GGA-PBEsol predicts that NiPd (No. 166) (with the lattice vectors of NiCu) has a magnetization M of 0.48 Bohr magnetons per atom.
In experiments on Ni (fcc), the saturation moment per atom is 0.62 μB (total moment, extrapolated to 0 K, spontaneous magnetisation). PW91 gives Ni (No. 139) a magnetization M of 0.00 Bohr magnetons per atom.
rSCAN predicts that ordered Ta₀.₅Nb₀.₅MoIr₂Si₂ (No. 6) (biaxially strained by -2.4% in the (001) plane) has a magnetization M of 0.10 Bohr magnetons per atom.
As measured, CoFe (CsCl type (B2), Pm-3m) has a saturation moment per atom of 2.35 μB (atomically ordered). WC gives CoFe (No. 227) (remark: doubtful) a magnetization M of 1.94 Bohr magnetons per atom.
PBE+U gives Cs₃CrGe₂O₇ (No. 15) a magnetization M of 0.00 Bohr magnetons per atom.
GGA-PBE predicts that CrMnTe₂ (No. 164) (with the lattice vectors of CrFeTe₂) has a magnetization M of 1.43 Bohr magnetons per atom.
r²SCAN predicts that MnCoNi₂ (No. 47) (biaxially strained by -2.4% in the (001) plane) (remark: not the ground state) has a magnetization M of 1.67 Bohr magnetons per atom.
PBE+U predicts that MnO (No. 166) has a magnetization M of 0.00 Bohr magnetons per atom.
GGA-PBE gives Ti6GaPb (Pm-3) a magnetization M of 0.07 Bohr magnetons per atom.
MS2 predicts that LaTiTaNbO₈ (No. 3) has a magnetization M of 0.08 Bohr magnetons per atom.
PBE+U predicts that BaLaFe₄O₇ (No. 186) has a magnetization M of 0.54 Bohr magnetons per atom.
GGA-PBE gives antiperovskite Mn₃PdN (remark: not the ground state) a magnetization M of 1.79 Bohr magnetons per atom.
When Fe0.5Ni0.5 (alloy, Fm-3m) is measured, the saturation moment per atom is 1.56 μB (single crystal, 300 K, disordered, volume magnetization). GGA-PBEsol gives NiFe (R-3m) a magnetization M of 1.57 Bohr magnetons per atom.
WC predicts that FeNiB (No. 69) (biaxially strained by -3% in the (010) plane) has a magnetization M of 0.56 Bohr magnetons per atom.
GGA-PBEsol predicts that Fe2Co3Ni3 (P4mm) has a magnetization M of 1.49 Bohr magnetons per atom.
PBE+U predicts that K₂Sb₂Co₂O₇ (No. 12) has a magnetization M of 0.00 Bohr magnetons per atom.
GGA-PBE gives HfCo₄P₂ (No. 136) a magnetization M of 0.17 Bohr magnetons per atom.
GGA-PBEsol predicts that TiBiFe2O6 (R3) (-3% biaxial strain in the (11-20) plane, other dimensions held) has a magnetization M of 0.00 Bohr magnetons per atom.
HSE predicts that CrMn₂S₃ (No. 12) has a magnetization M of 0.17 Bohr magnetons per atom.
As measured, LaFeO3 (orthorhombic perovskite, Pnma) at ambient pressure has a saturation moment per atom of 0.0088 μB (single crystal, in a saturating field, weak ferromagnetic moment of canted antiferromagnet, bulk). GGA-PBE predicts that LaFeO₃ (No. 167) (3 GPa) has a magnetization M of 0.55 Bohr magnetons per atom.
GGA-PBE gives GdZnPO (No. 166) (uniaxial strain ε = -0.5% along [11̄00]) a magnetization M of 1.75 Bohr magnetons per atom.
GGA-PBE predicts that zircon-type CeVO₄ (biaxially strained by -1.6% in the (100) plane) has a magnetization M of 0.17 Bohr magnetons per atom.
PBE+U predicts that Gd2Ir5NiC2 (P4/mbm) has a magnetization M of 1.38 Bohr magnetons per atom.
GGA-PBEsol predicts that Pb₃SnRu₂O₉ (No. 123) (biaxially strained by -1% in the (100) plane) has a magnetization M of 0.24 Bohr magnetons per atom.